Simulation summary

When the gas-phase ligand exchange PtH2(MeCp)(CH3) + BH3 → PtH3(MeCp) + BH2CH3 is calculated with ωB97X-D3(BJ), the S(TS) − S(separated reactants) at 298 K and 1 bar on the singlet spin surface is -147.0 J/(mol K) and the ZPE(TS) − ΣZPE(isolated reactants) for the singlet path is 9.0 kJ mol⁻¹.
When antisite phosphorus on the gallium sublattice in gallium(III) phosphide (total spin moment of 0 μB in the +2 charge state and 1 μB in the +1 charge state) is calculated with DD-r2SCAN, the E(2+/1+) - E_VBM is 1.05 eV and the E_CBM - E(2+/1+) is 1.31 eV.
We ran B3LYP-D4/C-PCM on the second transition state in the aqueous cleavage of the Si-N bond of SiF3-N(CH3)SiH3 (a cluster model of SiCN) by H3PO4 (3 further explicit waters, etchant at 1 mol/L, associative path; at this point: H transfer) and found that its Si-N bond distance (bond to the leaving group) is 1.799 Å and its imaginary frequency magnitude is 987 cm⁻¹.
When the band of the Si-N stretch of NH2 bonded to Si (mixed with the motion of the slab's own bonds; 4 modes per cell) at the reacting site after the step N-H* + HfCl4 → N-HfCl3* + HCl on (101)-oriented alpha-cristobalite SiO2 with 4.9 surface NH2 sites per nm² (simulation cell of 1.6 nm²) is calculated with r2SCAN+rVV10 (remark: such values missed their lab check in r2SCAN+rVV10; one of several forms of this termination; the product may have lower forms), the ν̃_harm of the band's lowest-wavenumber component is 869 cm⁻¹, the position of the band's highest-lying mode in the harmonic approximation is 904 cm⁻¹, the harmonic infrared absorption frequency for surface-normal polarisation is 895 cm⁻¹ and the harmonic frequency ω as probed by a surface-parallel IR field is 882 cm⁻¹.
We ran DD-PBE0 on HSE06 geometries on Mg on Hf's site next to Ta on Hf's site in monoclinic HfO2 (P21/c) (charge 0, spin 1/2, about C1 symmetry, nucleus: O with 1 Mg at 2.16 Å and 2 Hf at 2.17 to 2.23 Å, with the most spin) (remark: this charge is never the stable one) and found that its ¹⁷O Fermi contact term is -42.7 MHz, its anisotropic ¹⁷O hyperfine coupling constant b (A∥ = a + 2b) is -126 MHz, its ¹⁷O NQCC is -15.0 MHz and its Voronoi spin population of the atom is 0.863 electrons.
We ran r2SCAN-D4//ωB97X-D3(BJ) on the reactant complex of the gas-phase abstraction Al(CH3CH(CH3)O)(CH3)2 + NH2 → Al(CH3C(CH3)O)(CH3)2 + NH3 (spin multiplicity 2) (remark: not checked against measurements) and found that its enthalpy relative to the separated reactants at 298 K is -131.8 kJ mol⁻¹.
We ran r2SCAN on cleavage along the (111) plane of Be1 Cu1 (Pm-3m) (split across an interplanar gap of 0.77 Å, exposing copper on one face and beryllium on the opposite face) and found that its cohesive stress at a rigid separation of 0.15 Å is 15.5 GPa, its cohesive stress at a rigid separation of 0.3 Å is 23.7 GPa, its cohesive stress at a rigid separation of 0.45 Å is 27.6 GPa, its cohesive stress at a rigid separation of 0.6 Å is 28.8 GPa, its cohesive stress at a rigid separation of 0.8 Å is 28.1 GPa and its cohesive stress at a rigid separation of 1.05 Å is 25.1 GPa.
We ran r2SCAN+rVV10 on the reaction Hf-N-H* + TiCl4 → Hf-N-TiCl3* + HCl (next cycle's ligand exchange; following N-H* + HfCl4 → N-HfCl3* + HCl and then N-HfCl3* + NH3 → N-HfCl2(NH2)* + HCl and then N-HfCl2(NH2)* + NH3 → N-HfCl(NH2)2* + HCl and then N-HfCl(NH2)2* + NH3 → N-Hf(NH2)3* + HCl; the grafted Hf is bonded to one N and two NH2 of the surface) on β-phase Si3N4(0001) with surface group densities of 6.0 nm⁻² (NH2) and 6.0 nm⁻² (NH) (surface supercell of 1.50 nm²) (remark: the saddle covers only a later part of the step; the saddle may be that of another motion) and found that its Bader net atomic charge on the reacting H atom, transition state is 0.34 e, its Bader net atomic charge on the reacting Ti atom, transition state is 2.09 e and its Bader net atomic charge on the reacting Cl atom, transition state is -0.38 e.
We ran PBEsol on r2SCAN+rVV10 geometries on a shorted capacitor of tetragonal (P4mm) PbTiO3 (001) between Ni-ended NiAl(001) electrodes (16 cation planes thick, ending in TiO2 below and PbO above, CsCl-type NiAl strained to fit the film, abrupt single-domain model) (remark: not checked against measurements; carriers spilled into the film in r2SCAN+rVV10, so barriers and fields reflect a pinned band edge, not the interface; such voltages were far off in lab checks, mostly with the wrong sign) and found that its V_built-in (top-electrode minus bottom-electrode electron barrier, zero electric displacement) is 0.49 V.
When a pair made of scandium at the gallium position and beryllium in an interstitial position in gallium(III) nitride (net charge +2 e) is calculated with r2SCAN (remark: such values missed their lab check), the defect-induced change in the 1s binding energy of one nitrogen atom 0.3 Å from the center of the defect (initial-state model, relative to the perfect crystal) is 1.06 eV, the initial-state chemical shift of the N 1s binding energy with respect to the defect-free host, averaged over 2 atoms located 3.0 Å from the center of the defect is 1.42 eV, the defect-induced change in the 1s binding energy of one nitrogen atom 3.1 Å from the center of the defect (initial-state model, relative to the perfect crystal) is 0.31 eV, the average initial-state N 1s core-level shift (CLS, binding-energy scale) from pristine bulk for 2 atoms in the shell 3.3 Å from the defect center, lower in value of the shell's 2 environments is 0.23 eV, the initial-state ΔE_B(N 1s) w.r.t. perfect crystal (one atom at r = 3.3 Å from defect center, higher-valued of 2 site types at this r) is 0.79 eV and the defect-induced change in the 1s binding energy of one nitrogen atom 4.5 Å from the center of the defect (initial-state model, relative to the perfect crystal) is 0.78 eV.
When S at the (11-22)[1-100] symmetric tilt grain boundary in hcp Ru (substituting for Ru, 4.23 solute atoms per nm²) is calculated with LAK + Landauer transport (remark: the same calculation in r2SCAN missed its lab check on pure metals' clean boundaries; may not be converged), the excess specific resistance relative to the clean boundary is 0.355 fΩ m², the area-specific resistance is 0.748 fΩ m², the electron reflection coefficient R (mean) is 55.7 % and the Landauer–Büttiker conductance per unit area is 0.7449 ×10¹⁵ S/m².
We ran HSE06 on Pb on Ga's site in GaAl7N8 (Cm) (an ordered alloy) (remark: a charge may not be stable; this method missed its lab check on levels) and found that its ZPL (h⁺ capture at q = 0) is 3.48 eV, its reorganisation energy λ for hole capture by a centre of charge 0 is 0.85 eV, its mean phonon energy E_ph for capture of a hole by the 0 charge state is 74 meV, its lower bound on the Huang–Rhys factor S for hole capture in charge state 0 is 11.5, its classical barrier ΔE_b for non-radiative hole capture in the 0 charge state is 2.01 eV and its photoluminescence peak energy for radiative recombination of a valence-band hole with the defect in charge state 0 is 2.62 eV.
We ran ωB97M-V/SMD//B3LYP-D4 on neutral Ge–Si bond hydrolysis in Ge(SiH3)(OH)2–SiH3 (SiGe cluster model) in water (microsolvated by 2 additional waters, in pure water, direct adduct-free channel) (remark: this method missed its lab check; ωB97M-V's barriers for Ge and SiGe are far above those from measured etch rates) and found that its activation free energy at 25 °C (largest rise from the reactants or any earlier minimum) is 163.8 kJ mol⁻¹ and its log10 of the Eyring rate constant per bond (s⁻¹) in pure water at 25 °C is -15.9.
We ran PBEsol + Landauer transport on cobalt at the symmetric [1-10] tilt boundary Σ3 (112) of fcc copper (substitutional solute on the Cu site, 6.39 atoms nm⁻²) (remark: the same calculation in r2SCAN missed its lab check on pure metals' clean boundaries; the solute hardly binds there; the solute's site lies off the boundary plane; the functionals differ widely on the added resistance; what a magnetic solute adds depends strongly on the functional; may not be converged) and found that its excess specific resistance relative to the clean boundary is 0.24 fΩ m², its area-specific resistance is 0.344 fΩ m², its electron reflection coefficient R (mean) is 28.0 % and its Landauer–Büttiker conductance per unit area is 0.8130 ×10¹⁵ S/m².
When interstitial Ni in InAlP2 (P-4m2) is calculated with G₀W₀@r2SCAN + r2SCAN relaxation energies (remark: a lower state may be missing; less sure for a partly filled d or f shell; not converged with the cell's size; not checked against measurements), the E(1+/0) - E_VBM is 0.88 eV.
We ran DD-PBE0 on HSE06 geometries on a pair made of hafnium at the lanthanum position and hafnium at the lanthanum position in A-lanthanum(III) oxide (charge +1, spin 1/2, about C1 symmetry, nucleus: La with 7 O at 2.39 to 2.63 Å, 4.01 Å from the atom with the most spin) (remark: this charge is never the stable one) and found that its Voronoi spin population of the atom is 0.005 electrons.